DFT results

Within HSE06, an N vacancy near the interface of SiO2 on the polar faces of GaN (0.7 Å into the GaN from interface 2, the N face, (000-1), of GaN against SiO2, at a site bonded to 3 Ga + 1 Si) (remark: one site in one model; the defect moves or rebonds away from this site; includes a wider rearrangement of the stack; this method missed its lab check) is found to have a trap energy E_T − E_V for the +3/+1 transition, with respect to the GaN valence band of 1.27 eV, an E_C − E_t (+3/+1, GaN) of 1.94 eV, a thermodynamic charge-state transition energy (+3/+1) measured from the valence band top of amorphous SiO₂ of 2.32 eV and a (+3/+1) charge transition level below the CBM of amorphous SiO₂ of 5.15 eV.